Relaxed structures from a DFT study of Ni on Si's site at the Si core of the Lomer edge dislocation in SiC (F-43m)

They can include metastable forms and reference structures, such as a clean host or a free molecule. Learned potentials proposed many of the starting structures, and made any amorphous part.

The defect in the dipole's cell (C280NiSi279, net moment 2 μB), relaxed in r2SCAN:
560
Lattice="15.3561 -15.482 -1.5404 15.3562 15.482 1.5401 0 0 12.3218" pbc="T T T"
Si 15.314 -13.821 0
C 13.916 -12.653 0
C 16.968 -12.726 0.001
Si 15.747 -9.397 0.001
Si 18.826 -9.44 0.002
Si 12.737 -9.32 0
Si 9.729 -9.208 0
C 14.276 -8.265 0
C 17.311 -8.303 0
C 20.423 -8.338 -0.005
C 8.187 -8.196 0
C 11.27 -8.209 0
Si 6.649 -5.164 0
Si 9.726 -5.164 0
Si 12.735 -5.074 0
Si 15.731 -4.989 0
Si 18.819 -4.946 -0.001
Si 21.965 -4.876 0
Si 25.122 -4.876 0
C 8.187 -4.18 -0.001
C 5.178 -4.061 0
C 11.197 -4.061 0
C 14.164 -3.908 0
C 17.214 -3.859 0
C 20.338 -3.788 0
C 26.749 -3.789 0
C 23.544 -3.69 0
Si 7.037 -1.044 0
Si 9.338 -1.044 0
Si 4.172 -0.683 0
Si 12.202 -0.683 0
Si 1.124 -0.584 0
Si 15.25 -0.584 0
Si 18.355 -0.515 0
Si 28.733 -0.515 0
Si 21.55 -0.364 0
Si 25.538 -0.364 0
C 15.066 -14.907 1.54
Si 14.072 -11.565 1.54
Si 17.119 -11.631 1.54
C 18.745 -10.561 1.54
C 15.66 -10.49 1.54
C 12.676 -10.375 1.54
Si 8.187 -7.184 1.54
Si 11.272 -7.188 1.54
Si 14.287 -7.197 1.54
Si 17.324 -7.192 1.54
Si 20.431 -7.196 1.54
Si 23.543 -7.202 1.54
C 6.64 -6.178 1.54
C 9.734 -6.178 1.54
C 12.777 -6.119 1.54
C 15.787 -6.082 1.54
C 18.863 -6.07 1.54
C 21.987 -6.03 1.54
Si 8.187 -3.179 1.54
Si 5.25 -3.02 1.54
Si 11.125 -3.02 1.54
Si 14.042 -2.824 1.54
Si 17.096 -2.758 1.54
Si 20.255 -2.665 1.54
Si 26.832 -2.665 1.54
Si 23.544 -2.535 1.54
C 6.772 -2.053 1.54
C 9.603 -2.053 1.54
C 3.927 -1.763 1.54
C 12.448 -1.763 1.54
C 15.464 -1.671 1.54
C 18.558 -1.611 1.54
C 28.529 -1.611 1.54
C 21.771 -1.479 1.54
C 25.317 -1.479 1.54
Si 6.222 1.417 1.547
Si 10.153 1.416 1.548
Si 3.047 1.596 1.542
Si 13.328 1.596 1.542
Si 16.417 1.661 1.541
Si 19.438 1.758 1.54
Si 27.649 1.758 1.54
Si 22.255 2.085 1.54
Si 24.832 2.085 1.54
C 8.187 2.305 1.537
C 4.782 2.653 1.543
C 11.593 2.652 1.543
C 14.763 2.756 1.541
C 17.815 2.829 1.54
C 20.701 3.047 1.54
C 26.386 3.047 1.54
C 23.544 3.321 1.54
Si 6.615 5.959 1.55
Si 12.905 6.042 1.542
Si 15.984 6.085 1.541
Si 18.994 6.162 1.541
Si 22.002 6.274 1.54
C 8.187 7.118 1.542
C 11.308 7.144 1.535
C 14.419 7.179 1.54
C 17.455 7.217 1.54
C 20.461 7.273 1.54
Si 18.996 10.408 1.54
Si 12.912 10.536 1.54
Si 15.999 10.492 1.54
C 14.517 11.623 1.54
C 17.566 11.574 1.54
Si 9.76 5.959 1.55
Si 15.314 -13.821 3.081
C 13.916 -12.653 3.081
C 16.968 -12.726 3.08
Si 15.747 -9.397 3.08
Si 18.826 -9.44 3.079
Si 12.737 -9.32 3.081
Si 9.729 -9.208 3.081
C 14.276 -8.265 3.081
C 17.311 -8.303 3.081
C 20.423 -8.338 3.085
C 8.187 -8.196 3.081
C 11.27 -8.208 3.081
Si 6.649 -5.164 3.081
Si 9.726 -5.164 3.081
Si 12.735 -5.073 3.081
Si 15.732 -4.989 3.081
Si 18.819 -4.946 3.081
Si 21.965 -4.876 3.081
Si 25.122 -4.876 3.081
C 8.187 -4.18 3.081
C 5.178 -4.061 3.081
C 11.197 -4.061 3.081
C 14.165 -3.908 3.081
C 17.214 -3.859 3.081
C 20.338 -3.788 3.081
C 26.749 -3.789 3.081
C 23.544 -3.69 3.081
Si 7.037 -1.046 3.081
Si 9.338 -1.046 3.081
Si 4.171 -0.685 3.081
Si 12.203 -0.685 3.081
Si 1.124 -0.584 3.081
Si 15.251 -0.584 3.081
Si 18.355 -0.515 3.081
Si 28.733 -0.515 3.081
Si 21.55 -0.364 3.081
Si 25.537 -0.364 3.081
C 5.884 0.36 3.081
C 10.491 0.359 3.081
C 2.797 0.512 3.081
C 13.578 0.512 3.081
C 16.664 0.575 3.081
C 19.761 0.673 3.081
C 27.327 0.673 3.081
C 22.725 1.068 3.081
C 24.362 1.068 3.081
Ni 8.187 3.558 3.08
Si 4.907 3.771 3.081
Si 11.468 3.771 3.081
Si 14.612 3.851 3.081
Si 17.659 3.917 3.081
Si 20.609 4.099 3.081
Si 26.478 4.099 3.081
Si 23.544 4.287 3.081
C 6.516 4.843 3.08
C 9.858 4.843 3.081
C 12.985 4.921 3.081
C 16.071 4.992 3.081
C 19.055 5.107 3.081
C 22.014 5.269 3.081
C 25.074 5.269 3.081
Si 11.3 8.285 3.081
Si 14.407 8.29 3.081
Si 17.444 8.285 3.081
Si 20.458 8.294 3.081
C 12.867 9.412 3.081
C 15.944 9.4 3.081
C 18.953 9.363 3.08
C 9.744 9.452 3.081
Si 14.635 12.724 3.081
Si 17.689 12.658 3.08
C 16.267 13.811 3.081
C 15.067 -14.907 4.621
Si 14.074 -11.565 4.621
Si 17.124 -11.632 4.62
C 18.762 -10.561 4.619
C 15.665 -10.49 4.621
C 12.678 -10.375 4.621
Si 8.187 -7.185 4.621
Si 11.273 -7.188 4.621
Si 14.287 -7.197 4.621
Si 17.325 -7.192 4.621
Si 20.432 -7.197 4.622
Si 23.543 -7.203 4.618
C 6.64 -6.178 4.621
C 9.734 -6.178 4.621
C 12.778 -6.119 4.621
C 15.787 -6.082 4.621
C 18.864 -6.07 4.623
C 21.988 -6.032 4.622
Si 8.187 -3.179 4.622
Si 5.25 -3.02 4.621
Si 11.125 -3.02 4.621
Si 14.042 -2.824 4.621
Si 17.096 -2.758 4.621
Si 20.256 -2.665 4.621
Si 26.832 -2.665 4.621
Si 23.544 -2.535 4.621
C 6.771 -2.053 4.622
C 9.603 -2.053 4.622
C 3.927 -1.763 4.622
C 12.448 -1.763 4.622
C 15.464 -1.671 4.621
C 18.558 -1.611 4.621
C 28.529 -1.611 4.621
C 21.771 -1.479 4.621
C 25.317 -1.479 4.621
Si 6.222 1.416 4.614
Si 10.152 1.416 4.614
Si 3.047 1.596 4.62
Si 13.328 1.596 4.62
Si 16.417 1.661 4.621
Si 19.438 1.758 4.621
Si 27.649 1.758 4.621
Si 22.255 2.085 4.621
Si 24.833 2.085 4.621
C 8.187 2.305 4.625
C 4.782 2.653 4.618
C 11.592 2.653 4.618
C 14.763 2.756 4.62
C 17.815 2.829 4.621
C 20.701 3.047 4.621
C 26.386 3.047 4.621
C 23.544 3.322 4.621
Si 6.615 5.959 4.611
Si 9.76 5.959 4.611
Si 12.905 6.042 4.619
Si 15.984 6.085 4.621
Si 18.994 6.162 4.621
Si 22.002 6.274 4.621
C 8.187 7.118 4.619
C 11.308 7.144 4.626
C 14.419 7.179 4.621
C 17.455 7.217 4.621
C 20.461 7.274 4.621
Si 18.996 10.408 4.621
Si 12.912 10.536 4.622
Si 15.999 10.492 4.621
C 14.517 11.623 4.621
C 17.566 11.574 4.621
Si 8.187 3.611 6.129
Si 15.314 -13.821 6.161
C 13.917 -12.653 6.161
C 16.969 -12.725 6.161
Si 15.749 -9.398 6.161
Si 18.829 -9.443 6.16
Si 12.738 -9.32 6.161
Si 9.729 -9.208 6.161
C 20.432 -8.352 6.161
C 14.277 -8.266 6.161
C 17.315 -8.305 6.161
C 8.187 -8.196 6.161
C 11.271 -8.209 6.161
Si 6.649 -5.164 6.162
Si 9.726 -5.164 6.162
Si 12.735 -5.074 6.161
Si 15.732 -4.99 6.162
Si 18.819 -4.946 6.162
Si 21.966 -4.877 6.161
Si 25.121 -4.877 6.161
C 8.187 -4.18 6.162
C 5.178 -4.061 6.162
C 11.197 -4.061 6.162
C 14.165 -3.908 6.162
C 17.214 -3.859 6.162
C 20.339 -3.789 6.162
C 26.748 -3.789 6.162
C 23.544 -3.69 6.161
Si 7.037 -1.044 6.161
Si 9.338 -1.044 6.162
Si 4.172 -0.683 6.162
Si 12.202 -0.683 6.162
Si 1.124 -0.584 6.161
Si 15.25 -0.584 6.161
Si 18.355 -0.515 6.161
Si 28.733 -0.515 6.161
Si 21.55 -0.364 6.161
Si 25.537 -0.364 6.161
C 5.888 0.366 6.162
C 10.487 0.366 6.162
C 2.797 0.513 6.161
C 13.577 0.513 6.16
C 16.664 0.575 6.161
C 19.761 0.673 6.161
C 27.327 0.673 6.161
C 22.725 1.068 6.161
C 24.362 1.068 6.161
Si 4.908 3.759 6.156
Si 11.466 3.759 6.156
Si 14.607 3.849 6.16
Si 17.657 3.917 6.161
Si 20.609 4.099 6.161
Si 26.479 4.099 6.161
Si 23.544 4.287 6.161
C 6.596 4.788 6.153
C 9.778 4.788 6.153
C 12.969 4.921 6.16
C 16.066 4.992 6.161
C 19.053 5.107 6.161
C 22.013 5.268 6.161
C 25.074 5.269 6.161
Si 11.299 8.285 6.163
Si 14.406 8.29 6.161
Si 17.444 8.285 6.161
Si 20.458 8.294 6.161
C 12.867 9.411 6.163
C 15.944 9.399 6.162
C 18.953 9.362 6.161
C 9.743 9.45 6.162
Si 14.635 12.724 6.162
Si 17.689 12.658 6.162
C 16.266 13.811 6.161
C 15.068 -14.906 7.701
Si 14.074 -11.565 7.701
Si 17.124 -11.633 7.701
C 18.762 -10.561 7.701
C 15.665 -10.49 7.701
C 12.678 -10.375 7.701
Si 8.187 -7.185 7.701
Si 11.273 -7.188 7.701
Si 14.288 -7.197 7.701
Si 17.326 -7.193 7.701
Si 20.435 -7.202 7.701
Si 23.543 -7.205 7.701
C 6.64 -6.179 7.702
C 9.735 -6.179 7.702
C 12.778 -6.12 7.701
C 15.789 -6.083 7.701
C 18.867 -6.074 7.701
C 21.988 -6.034 7.701
Si 8.187 -3.177 7.702
Si 5.25 -3.019 7.702
Si 11.125 -3.019 7.702
Si 14.042 -2.824 7.702
Si 17.095 -2.758 7.701
Si 20.256 -2.665 7.701
Si 26.832 -2.665 7.701
Si 23.544 -2.535 7.701
C 6.771 -2.052 7.702
C 9.604 -2.052 7.702
C 3.928 -1.762 7.702
C 12.447 -1.762 7.702
C 15.464 -1.67 7.701
C 18.558 -1.611 7.701
C 28.529 -1.611 7.701
C 21.771 -1.479 7.701
C 25.317 -1.479 7.701
Si 6.227 1.429 7.697
Si 10.148 1.429 7.697
Si 3.047 1.596 7.7
Si 13.328 1.596 7.7
Si 16.417 1.661 7.701
Si 19.438 1.758 7.701
Si 27.649 1.758 7.701
Si 22.255 2.085 7.701
Si 24.833 2.085 7.701
C 8.187 2.398 7.683
C 4.781 2.655 7.7
C 11.594 2.655 7.7
C 14.761 2.757 7.701
C 17.814 2.829 7.701
C 20.701 3.047 7.701
C 26.387 3.047 7.701
C 23.544 3.322 7.701
Si 6.623 5.95 7.698
Si 9.752 5.95 7.699
Si 12.902 6.039 7.7
Si 15.982 6.084 7.701
Si 18.993 6.161 7.701
Si 22.002 6.273 7.701
C 8.187 7.113 7.7
C 11.298 7.13 7.701
C 14.416 7.177 7.701
C 17.454 7.216 7.701
C 20.46 7.273 7.701
Si 18.996 10.408 7.702
Si 12.912 10.536 7.702
Si 15.999 10.492 7.702
C 14.517 11.623 7.702
C 17.566 11.574 7.702
Si 15.314 -13.821 9.242
C 13.917 -12.653 9.242
C 16.969 -12.725 9.242
Si 15.749 -9.398 9.242
Si 18.829 -9.443 9.242
Si 12.738 -9.321 9.242
Si 9.729 -9.209 9.242
C 20.432 -8.352 9.242
C 14.277 -8.266 9.242
C 17.315 -8.305 9.242
C 8.187 -8.197 9.242
C 11.271 -8.209 9.242
Si 6.649 -5.164 9.242
Si 9.726 -5.164 9.242
Si 12.735 -5.074 9.241
Si 15.732 -4.99 9.241
Si 18.819 -4.946 9.24
Si 21.966 -4.877 9.241
Si 25.121 -4.877 9.241
C 8.187 -4.18 9.242
C 5.178 -4.061 9.242
C 11.197 -4.061 9.242
C 14.165 -3.908 9.241
C 17.214 -3.859 9.241
C 20.339 -3.789 9.241
C 26.748 -3.789 9.241
C 23.544 -3.69 9.241
Si 7.038 -1.042 9.241
Si 9.337 -1.042 9.242
Si 4.175 -0.681 9.242
Si 12.199 -0.681 9.242
Si 1.125 -0.584 9.242
Si 15.25 -0.584 9.242
Si 18.354 -0.515 9.241
Si 28.733 -0.515 9.241
Si 21.55 -0.364 9.241
Si 25.538 -0.364 9.241
C 5.897 0.375 9.242
C 10.477 0.375 9.242
C 2.799 0.514 9.242
C 13.575 0.514 9.242
C 16.663 0.576 9.242
C 19.76 0.673 9.242
C 27.327 0.673 9.241
C 22.725 1.069 9.241
C 24.362 1.068 9.242
Si 8.187 3.592 9.242
Si 4.907 3.76 9.242
Si 11.467 3.759 9.242
Si 14.607 3.849 9.242
Si 17.657 3.917 9.242
Si 20.608 4.099 9.242
Si 26.479 4.099 9.241
Si 23.544 4.287 9.242
C 6.598 4.785 9.242
C 9.777 4.784 9.242
C 12.969 4.92 9.242
C 16.065 4.992 9.242
C 19.053 5.107 9.242
C 22.013 5.268 9.242
C 25.074 5.268 9.241
Si 11.295 8.279 9.242
Si 14.405 8.288 9.242
Si 17.443 8.285 9.242
Si 20.458 8.294 9.242
C 9.743 9.448 9.242
C 12.864 9.408 9.242
C 15.942 9.398 9.242
C 18.953 9.362 9.242
Si 14.636 12.724 9.242
Si 17.689 12.658 9.242
C 16.267 13.811 9.242
C 15.067 -14.907 10.782
Si 14.074 -11.565 10.782
Si 17.124 -11.632 10.783
C 18.762 -10.561 10.783
C 15.665 -10.49 10.782
C 12.678 -10.375 10.782
Si 8.187 -7.185 10.782
Si 11.273 -7.188 10.782
Si 14.287 -7.197 10.782
Si 17.325 -7.192 10.782
Si 20.432 -7.197 10.78
Si 23.543 -7.203 10.784
C 6.64 -6.178 10.782
C 9.734 -6.178 10.782
C 12.778 -6.12 10.782
C 15.787 -6.083 10.781
C 18.864 -6.07 10.779
C 21.988 -6.032 10.781
Si 8.187 -3.177 10.781
Si 5.25 -3.019 10.781
Si 11.125 -3.019 10.782
Si 14.042 -2.824 10.781
Si 17.096 -2.758 10.781
Si 20.256 -2.665 10.781
Si 26.832 -2.665 10.781
Si 23.544 -2.535 10.782
C 6.771 -2.052 10.781
C 9.604 -2.052 10.781
C 3.928 -1.762 10.781
C 12.447 -1.762 10.781
C 15.464 -1.671 10.782
C 18.558 -1.611 10.781
C 28.529 -1.611 10.781
C 21.771 -1.479 10.781
C 25.317 -1.479 10.781
Si 6.227 1.429 10.787
Si 10.148 1.429 10.787
Si 3.047 1.596 10.783
Si 13.328 1.596 10.783
Si 16.417 1.661 10.782
Si 19.438 1.758 10.782
Si 27.649 1.758 10.782
Si 22.255 2.085 10.782
Si 24.833 2.085 10.782
C 8.187 2.398 10.801
C 4.781 2.655 10.784
C 11.594 2.655 10.784
C 14.761 2.757 10.782
C 17.814 2.829 10.782
C 20.701 3.047 10.782
C 26.387 3.047 10.782
C 23.544 3.322 10.782
Si 6.623 5.95 10.785
Si 9.752 5.95 10.785
Si 12.902 6.039 10.783
Si 15.982 6.084 10.782
Si 18.993 6.161 10.782
Si 22.002 6.273 10.782
C 8.187 7.113 10.783
C 11.298 7.13 10.782
C 14.416 7.177 10.782
C 17.454 7.216 10.782
C 20.46 7.273 10.782
Si 18.996 10.408 10.782
Si 12.912 10.536 10.781
Si 15.999 10.492 10.782
C 14.517 11.623 10.781
C 17.566 11.574 10.782
C 5.888 0.366 12.321
C 10.487 0.366 12.321
C 2.797 0.513 12.323
C 13.577 0.513 12.323
C 16.664 0.575 12.322
C 19.761 0.673 12.322
C 27.327 0.673 12.322
C 22.725 1.068 12.322
C 24.362 1.068 12.322
Si 4.908 3.759 12.327
Si 11.466 3.759 12.327
Si 14.607 3.849 12.323
Si 17.657 3.917 12.322
Si 20.609 4.099 12.322
Si 26.479 4.099 12.322
Si 23.544 4.287 12.322
C 6.596 4.788 12.33
C 9.778 4.788 12.331
C 12.968 4.921 12.324
C 16.066 4.992 12.322
C 19.053 5.107 12.322
C 22.013 5.268 12.322
C 25.074 5.268 12.322
Si 11.299 8.285 12.321
Si 14.406 8.29 12.322
Si 17.444 8.285 12.322
Si 20.458 8.294 12.322
C 12.867 9.411 12.32
C 15.943 9.399 12.322
C 18.953 9.362 12.322
C 9.743 9.45 12.321
Si 14.635 12.724 12.322
Si 17.689 12.658 12.321
C 16.267 13.811 12.322
Si 8.187 3.611 12.355
